SCAN predicts that β-SrCN2 in #166 has a calculated min. direct gap of 4.40 eV.